Computed values

| formula | symmetry | system | method | remark | result |
|---|---|---|---|---|---|
| wurtzite AlN | - | point defect Ni_{Al}, charge -2, spin 1/2, about Cs symmetry, nucleus: N with 3 Al at 1.81 to 1.83 Å and 1 Ni at 2.07 Å, 2.07 Å from the atom with the most spin, mean of 2 alike | HSE06 | - | ¹⁴N isotropic hyperfine coupling constant 2.31 MHz; axial part b of the ¹⁴N hyperfine interaction (A∥ = a_iso + 2b) 1.02 MHz; atomic spin population (Voronoi partitioning) 0.011 electrons; local s-channel spin population (PAW-sphere projection) 0.001 electrons; spin-up minus spin-down p occupation in the atom's PAW sphere 0.007 electrons |
| wurtzite GaN | P63mc | interstitial Ir, charge 0, spin 1/2, about Cs symmetry, nucleus: N with 3 Ga at 1.88 to 2.02 Å and 1 Ir at 1.99 Å, 1.99 Å from the atom with the most spin, mean of 2 alike | HSE06 | - | ¹⁴N isotropic hyperfine coupling constant 7.92 MHz; axial part b of the ¹⁴N hyperfine interaction (A∥ = a_iso + 2b) 9.91 MHz; ¹⁴N nuclear quadrupole coupling constant -1.13 MHz; η 0.42; atomic spin population (Voronoi partitioning) 0.189 electrons; local s-channel spin population (PAW-sphere projection) 0.005 electrons |
| BN | F-43m | Mg on B's site next to Mg on B's site, charge 0, spin 1, about C2v symmetry, nucleus: N with 4 B at 1.53 to 1.58 Å, 4.83 Å from the atom with the most spin, mean of 2 alike | r²SCAN on HSE06 geometries | probably depends on the cell's size; in a test radical the isotropic part was over 25% off the all-electron value | ¹⁴N isotropic hyperfine coupling constant 2.49 MHz; axial part b of the ¹⁴N hyperfine interaction (A∥ = a_iso + 2b) 1.58 MHz |
| beta-Si3N4 | P63/m | P on Si's site next to Ti on Si's site, charge 0, spin 1/2, about C1 symmetry, nucleus: N with 3 Si at 1.74 to 1.76 Å, 3.16 Å from the atom with the most spin | DD-PBE0 on HSE06 geometries | - | ¹⁴N isotropic hyperfine coupling constant 5.25 MHz; axial part b of the ¹⁴N hyperfine interaction (A∥ = a_iso + 2b) 0.57 MHz; ¹⁴N nuclear quadrupole coupling constant -2.37 MHz; atomic spin population (Voronoi partitioning) 0.015 electrons |